Calculated properties

With r²SCAN+rVV10, we obtain for amorphous Zn56Sn44 oxide (remark: a learned potential made the glass) a vibrational specific heat (harmonic, T = 100 K) of 0.191 J/g·K, a vibrational specific heat (harmonic, T = 150 K) of 0.277 J/g·K, a vibrational specific heat (harmonic, T = 200 K) of 0.342 J/g·K, a vibrational specific heat (harmonic, T = 250 K) of 0.390 J/g·K, a vibrational specific heat (harmonic, T = 300 K) of 0.424 J/g·K and a vibrational specific heat (harmonic, T = 400 K) of 0.468 J/g·K.
Calculations on amorphous indium gallium oxide (Ga/(In+Ga) = 0.25) with r²SCAN+rVV10 (remark: a learned potential made the glass) yield a vibrational specific heat (harmonic, T = 500 K) of 0.443 J/g·K and a vibrational specific heat (harmonic, T = 600 K) of 0.456 J/g·K.